First-principles data

Calculations on a Cl atom (bonded to Al; one of 3 alike) of intact adsorbed AlCl3 on amorphous SiO2 with 4.1 F atoms/nm² (surface coverage 0.69 nm⁻²) with r2SCAN+rVV10 (remark: one small patch, and a learned potential made the glass; the surface is metastable, as it has a lower form) yield a bond length Cl-Al of 2.10 Å and a height above the adsorbate-free surface's top heavy atom of 1.0 Å.
Calculations on a Cl atom (bonded to Al, and to Ni of the surface) of intact adsorbed AlMeCl2 on clean NiSi(010) surface (indexed in Pnma with b as the shortest axis) (surface coverage 0.89 nm⁻²) with r2SCAN+rVV10 (remark: the thin slab distorts; the surface is metastable, as it has a lower form; at best metastable, as a reacted form is lower) yield a bond length Cl-Al of 2.23 Å, a bond length Cl-Ni (to the surface) of 2.38 Å and a height above the adsorbate-free surface's top heavy atom of 2.3 Å.
With r2SCAN+rVV10, we obtain for a surface Cl atom (bonded to Al of the adsorbate; 0.4 Å below the adsorbate-free surface's top heavy atom) beside reacted AlMe2Cl (split into CH3AlCl2 (with Cl from the slab, on Cl) and CH3 (on Si)) on Si0.5Ge0.5(100)-(2×1), with one Cl on each dimer atom (coverage 0.82 per nm²) (remark: one random arrangement of the alloy; other products may be lower) a bond length Cl-Al (to the adsorbate) of 2.17 Å.